DFT results

bare α-Al2O3(0001), surface Al atom (bonded to 3 O, and to O of the adsorbate; 0.3 Å above the adsorbate-free surface's top heavy atom) beside intact adsorbed iPrOH, coverage 0.73 per nm²
functional: r2SCAN+rVV10
minimum Al–O bond length: 1.71 angstrom
longest Al–O bond length: 1.72 angstrom
Al(surface)-O(adsorbate) bond distance: 1.89 angstrom